DFT results

Formula  Space group  Theory  Result
Li2NiCr(PO4)2  P21/m  r2SCAN+U  absolute value of the nuclear quadrupole coupling constant of chromium 33.4 MHz; position of the highest-frequency peak in the chromium NQR spectrum 16.7 MHz
Cs2KV3F12  P-1  r2SCAN+U  modulus of rigidity 18.4 GPa; Young modulus 46.5 GPa; transverse contraction ratio 0.26; calculated density 3.76 g/cm3; bulk modulus (K) 29.7 GPa; universal anisotropy factor A$_{U}$ 1.7
Ag3OF  C2/m  r2SCAN meta-GGA  bulk modulus K 78 GPa
tetragonal Al$_{2}$Hf$_{3}$  P4$_{2}$/mnm, #136  r2SCAN meta-GGA  absorption cross section per particle volume (C$_{abs}$/V) for a small sphere immersed in water, 400 to 700 nm 18 μm²/μm³; absorption cross section per particle volume (C$_{abs}$/V) for a small sphere immersed in water, 700 to 1350 nm 5.8 μm²/μm³
hexagonal EuCsS$_{2}$  P6$_{3}$/mmc, #194  r2SCAN+rVV10  centre of gravity of the occupied S 3p states with respect to the Fermi energy -1.50 eV
monoclinic GaRhCa$_{2}$  P2$_{1}$/m, #11  r2SCAN meta-GGA  N(E$_{F}$) 0.51 per eV per atom
monoclinic GaPO$_{2}$S$_{2}$  C2, #5  r2SCAN meta-GGA  number of electrons in occupied 2p states per O atom 4.9; occupied O 2p band centre relative to the VBM -4.32 eV; number of electrons in occupied 3p states per S atom 4.5; occupied S 3p band centre relative to the VBM -2.23 eV
orthorhombic Ga$_{2}$SrSe$_{2}$S$_{2}$  Cccm, #66  r2SCAN+rVV10  c-axis hole mass m$_{h}$,c 0.40 m₀; m$_{h}$* along a 1.2 m₀; m$_{h}$* along b 4.3 m₀
Sc4Co3Pd  P4/mmm  r2SCAN meta-GGA  wavelength of the reflectance dip 620 nm; dip reflectance 42 %
Dy6CrSi2S14  P1  r2SCAN meta-GGA  CBM effective mass 2.60 m₀
monoclinic Ir$_{2}$Ca$_{2}$Sb  C2/c, #15  r2SCAN meta-GGA  free-carrier plasma frequency 2.60 eV; rms Fermi velocity ⟨v_F²⟩^(1/2) 3.57 ×10⁵ m/s; resistivity–mean free path product (ρλ) 29.4 ×10⁻¹⁶ Ω m²; lowest plasma frequency ω$_{p}$ 1.65 eV; largest intraband plasma frequency 3.78 eV; ρλ product along the best axis 14.9 ×10⁻¹⁶ Ω m²
EuFe<sub>2</sub>P<sub>2</sub>  I4/mmm, #139  r2SCAN meta-GGA  Eu 5d PDOS at E$_{F}$ (states/eV/Eu atom) 0.065; Eu 4f PDOS at E$_{F}$ (states/eV/Eu atom) 0.62; Fe 3d PDOS at E$_{F}$ (states/eV/Fe atom) 0.22; P 3p PDOS at E$_{F}$ (states/eV/P atom) 0.045